the Ba-Mg compound Ba$_5$Mg in P$\bar{6}$2m was studied in DFT-PBEsol, where its C$_{33}$ equals 20.89 GPa, its C$_{44}$ equals 4.51 GPa, its Drude plasma energy ħω_p averaged over directions equals 2.112 eV, its Drude ħω_p (ab-plane component) equals 2.112 eV, its ħω_p,c equals 2.111 eV and its direction-averaged ρλ equals 29.71 10⁻¹⁶ Ω m². the niobium tungsten titanium oxide NbWTiO$_9$ in P3m1 was studied in DFT-r2SCAN (remark: doubtful), where its mean nearest-neighbour (NN) spacing equals 1.877 Å, its lattice constant c equals 6.747 Å and its average distance from the Ti site to its 6 nearest neighbors equals 1.929 Å. Within MS1, the Ti-Ru-Zn compound Ti$_2$RuZn in P4/mmm (uniaxial [001] strain of +2%, laterally clamped) is found to have a DOS within ~0.2 eV of E$_F$ of 0.396 states/eV per atom, an average Fermi velocity of 3.052 10⁵ m/s, a strain-induced change in total energy of 2.659 meV per atom and a uniaxial stress (tension positive) of 3.699 GPa. Within DFT-r2SCAN, the hafnium titanium molybdenum nitride HfTi$_2$MoN$_4$ in P3m1 is found to have a V/N of 10.1 A^3/atom. the V-Sn compound V$_2$Sn in I4/mmm (+1% equibiaxial strain in (100)) was studied in DFT-HSE06, where its theoretical bandgap energy equals 0.00 eV. Within DFT-HSE06, ZrAuAl in P63/mmc is found to have a lowest q = 0 optical phonon frequency ν$_{opt}$ (minus sign if imaginary) of -126.3 1/cm. Ba$_2$PoTe in P4/mmm was studied in DFT-r2SCAN, where its V/N equals 45.4 A^3/atom. the indium aluminum selenide InAlSe$_3$ in C2/m (at 1.5 GPa) was studied in HSE06+D3(BJ) (remark: without LO-TO splitting), where its highest-frequency Γ mode without LO–TO splitting equals 411 1/cm. Within PET-OMat-S (machine-learned potential), Ta$_2$Nb$_2$AsP$_3$ in Pmm2 is found to have a bulk elastic modulus of 188 GPa. Within DFT-r2SCAN, BaZn$_2$GeGa in I4mm is found to have a lowest q = 0 optical phonon frequency ν$_{opt}$ (minus sign if imaginary) of 64.31 1/cm. HfGeO$_4$ in I$\bar{4}$m2 was studied in DFT-r2SCAN (remark: without LO-TO splitting), where its highest-frequency Γ mode without LO–TO splitting equals 750 1/cm. Within r2SCAN+D3(BJ), SeTe$_2$ in P1 (+0.5% equibiaxial strain in (001)) is found to have a lowest q = 0 optical phonon frequency ν$_{opt}$ (minus sign if imaginary) of 46.08 1/cm. Within DFT-PBEsol, InGa5Bi6 in P3m1 (-3% biaxial strain in the (0001) plane) (remark: doubtful) is found to have a strain-induced change in total energy of 14.96 meV per atom. Within MACE-MPA-0+D3(BJ) (machine-learned potential), CsRbCdZn$_2$O$_4$ in Cm is found to have a θ$_D$ from the mean sound velocity of 190.3 K. L12 Fe$_3$Ge was studied in DFT-HSE06, where its lowest q = 0 optical phonon frequency ν$_{opt}$ (minus sign if imaginary) equals 195.5 1/cm. RbVOBr$_4$ in C2 was studied in DFT-r2SCAN (remark: doubtful), where its relative permittivity ε$_r$ (electronic contribution, averaged over directions) equals 3.939 and its directionally averaged long-wavelength refractive index equals 1.985. Within DFT-r2SCAN, CoAu2CuSn2 in Immm (remark: not the ground state) is found to have a DOS within ~0.2 eV of E$_F$ of 0.508 states/eV per atom, a degree of spin polarisation around E$_F$ of -38.34 % and a largest on-site spin moment of 1.662 μB. Within PBEsol+DMFT, the Au-Pd compound AuPd in Pmmn is found to have a maximum long-time d-shell magnetic moment in the paramagnetic phase of 0.041 μB, a highest instantaneous on-site magnetic moment of the d electrons of 0.642 μB and a mass enhancement m*/m of 1.067. Mg$_6$HgSe$_3$Te$_4$ in R3m was studied in DFT-PBEsol, where its V/N equals 30.4 A^3/atom. SrYZn4 in Immm was studied in DFT-HSE06, where its formation energy per atom equals -0.27 eV/atom. AgSb$_3$S$_6$ in P$\bar{1}$ (constrained to the AgBi$_3$S$_6$ lattice) was studied in HISS, where its theoretical bandgap energy equals 0.00 eV. In$_5$P$_4$Sb in Imm2 was studied in HISS+SOC, where its V/N equals 26.8 A^3/atom. the lithium aluminum sulfide LiAlS$_2$ in P$\bar{3}$m1 was studied in AM05, where its m$_h$* (harmonic average over directions) equals 0.657 mₑ. MnRuP4 in P2/m was studied in TM (remark: doubtful: it includes the strain energy of another functional's geometry), where its formation energy per atom equals -0.54 eV/atom. Within GW (G0W0 from PBEsol), K$_2$GeBr$_4$ in C2/m is found to have a theoretical bandgap energy of 3.73 eV. Within GW (G0W0 from HSE06), the cesium zinc antimonide CsZnSb in P$\bar{6}$m2 is found to have a theoretical bandgap energy of 1.33 eV. Within DFT-HSE06, K$_2$TeBr$_4$I$_2$ in I4/m (+3% equibiaxial strain in (001)) is found to have a theoretical bandgap energy of 2.35 eV. the magnesium lanthanum tin oxide MgLa$_2$SnO$_6$ in R$\bar{3}$ (uniaxial strain ε = +2.4% along [0001]) was studied in optPBE-vdW, where its strain-induced change in total energy equals 4.200 meV per atom and its uniaxial stress (tension positive) equals 4.370 GPa. Within HSE12, the Ru-Rh-Pt-Al compound RuRhPtAl$_3$ in Amm2 (-3% equibiaxial strain in (001)) is found to have a DOS within ~0.2 eV of E$_F$ of 0.138 states/eV per atom, a strain-induced change in total energy of 34.20 meV per atom and a half-trace of the in-plane stress tensor (compression negative) of -14.23 GPa. Cd$_4$Zn$_2$STe$_5$ in P3m1 was studied in Stillinger-Weber (force field) (remark: without LO-TO splitting), where its highest-frequency Γ mode without LO–TO splitting equals 354 1/cm. the titanium vanadium nitride TiVN in P4/mmm was studied in PET-OMat-S (machine-learned potential) (remark: without LO-TO splitting), where its highest-frequency Γ mode without LO–TO splitting equals 603 1/cm. Within DFT-r2SCAN, the Ta-Mo compound TaMo$_4$ in I4/m (+2.4% equibiaxial strain in (001)) is found to have a lowest q = 0 optical phonon frequency ν$_{opt}$ (minus sign if imaginary) of 145.2 1/cm.